DFT results

formula, symmetry, method, mean distance from Se to its 17 nearest neighbours [Å]
Sr4O2TeSe, Amm2, HSE06, 3.755